Simulation summary

- wurtzite AlN (P63mc), +2% biaxial strain in the (0001) plane: RPBE+D3(BJ) electron effective mass m* 0.41 m₀
- CuAu-ordered GaAlN2 (P-4m2): LDA electron effective mass m* 0.28 m₀
- 3C-silicon carbide, -2.4% uniaxial strain along [110], other dimensions held: optB88-vdW electron effective mass m* 0.29 m₀; vs measured: unstrained SiC (3C, F-43m): electron mass = 0.32 m_e (conductivity)
- HfSiC2 (P3m1, No. 156), +3% uniaxial strain along [1-100], other dimensions held: LDA electron effective mass m* 0.35 m₀
- rutile SnO2 (P42/mnm), +2.25% biaxial strain in the (001) plane, other dimensions held: GGA-PBEsol electron effective mass m* 0.16 m₀; vs measured: unstrained SnO2 (rutile, P42/mnm): electron mass = 0.24 m_e
- BaMg2Bi2 (P-3m1, No. 164): GGA-PBEsol electron effective mass m* 0.05 m₀
- InAl2P2As (I-4m2): SCAN (remark: doubtful) electron effective mass m* 0.33 m₀
- Sc2GaN3 (I4/mmm, No. 139), -4.5% uniaxial strain along [001], other dimensions held: GGA-PBEsol (remark: doubtful: the gap is so narrow that the bands may be inverted) electron effective mass m* 0.24 m₀
- ordered Al0.5In0.5Sb (P-4m2, No. 115): LAK electron effective mass m* 0.05 m₀
- magnesium oxide, -3.6% biaxial strain in the (111) plane: WC electron effective mass m* 0.36 m₀
- orthorhombic calcium chloride (Pnnm, No. 58): GGA-PBEsol electron effective mass m* 0.89 m₀
- hexagonal lithium antimonide (P63/mmc, No. 194): BLYP+D3(BJ) electron effective mass m* 0.28 m₀